Computed values

The reaction O-[C4H12NSi]* + HfCp2Cl2 → O-Hf(C5H5)2Cl* + [C4H12NSi]Cl (HfCp2Cl2 = dichlorobis(cyclopentadienyl)hafnium) at a full inhibitor layer of bis(dimethylamino)dimethylsilane (bound by SiMe2(NMe2)2 + H* → SiC4H12N* + C2H7N; 2.1 per nm²) on amorphous SiO$_2$ surface with an OH density of 4.1 nm⁻² (1.45 nm² cell, gas at 10 Pa) was studied in transition-state theory on optB88-vdW//r²SCAN+rVV10 (remark: not checked against measurements; a higher saddle may lie on the way; one patch of a glass that a learned potential made; the slab has a lower form; with estimated vibrations), where its log10 of the rate constant of the reaction from the adsorbed state in s⁻¹ (250 °C) equals -19.2.
The reaction N-H* + Hf(NMe2)4 → N-Hf(NMe2)3* + HNMe2 (Hf(NMe2)4 = tetrakis(dimethylamido)hafnium) at a full inhibitor layer of butyltrihydroxysilane (bound by Si(nBu)(OH)3 + NH2* → SiC4H11O3* + NH3; 3.4 per nm²) on NH$_2$/NH-terminated amorphous Si$_3$N$_4$ (4.3 NH$_2$/nm², 4.3 NH/nm²) (1.16 nm² cell, gas at 10 Pa) was studied in transition-state theory on rev-vdW-DF2//r²SCAN+rVV10 (remark: not checked against measurements; from a constrained structure, not a true saddle; its edge-sharing tetrahedra may be unusually reactive; one patch of a glass that a learned potential made; the slab has a lower form; with estimated vibrations), where its log10 of the rate constant of the reaction from the adsorbed state in s⁻¹ (250 °C) equals -60.1.
The reaction O-H* + MoO2Cl2 → O-MoO2Cl* + HCl at a full inhibitor layer of isopropanol (bound by iPrOH + OH* → C3H7O* + H2O; 3.6 per nm²), less one molecule per cell, on amorphous Al$_2$O$_3$ surface with an OH density of 7.2 nm⁻² (1.11 nm² cell, gas at 10 Pa) was studied in transition-state theory on optB88-vdW//r²SCAN+rVV10 (remark: not checked against measurements; one patch of a glass that a learned potential made; the slab has a lower form; with estimated vibrations), where its log10 of the rate constant of the reaction from the adsorbed state in s⁻¹ (400 °C) equals 5.3.
Within transition-state theory on HSE06-D3(BJ)//r²SCAN+rVV10, the reaction [C2H5S]* + Hf(NMe2)4 → NMe2* + [C2H5S]Hf(NMe2)3 (Hf(NMe2)4 = tetrakis(dimethylamido)hafnium) at a full inhibitor layer of ethanethiol (bound by EtSH + OH* → C2H5S* + H2O; 3.3 per nm²), less one molecule per cell, on amorphous HfO2 with 6.7 OH per nm² (1.19 nm² cell, gas at 10 Pa) (remark: not checked against measurements; an unconfirmed saddle; one patch of a glass that a learned potential made; with estimated vibrations) is found to have a log10 of the rate constant of the reaction from the adsorbed state in s⁻¹ (250 °C) of -1.0.
Within transition-state theory on rev-vdW-DF2//r²SCAN+rVV10, the reaction [C5H6O2]H* + RuCp2 → [C5H6O2]Ru(C5H5)* + CpH (RuCp2 = bis(cyclopentadienyl)ruthenium) at a full inhibitor layer of acetylacetone (enol) (bound by Hacac → C5H7O2* + ½ H2; 2.5 per nm²), less one molecule per cell, on bare Ru(0001) (1.57 nm² cell, gas at 10 Pa) (remark: not checked against measurements; from a constrained structure, not a true saddle; with estimated vibrations) is found to have a log10 of the rate constant of the reaction from the adsorbed state in s⁻¹ (250 °C) of 4.5.